First-principles data

According to r²SCAN+rVV10, CsK2CeBr8 in P2/m has a luminous transmittance of a 10 nm thick film of 85 %, a hyperbolic bandwidth of 1.28 eV and an average interband ε₂ between 800 and 2500 nm of 0.04.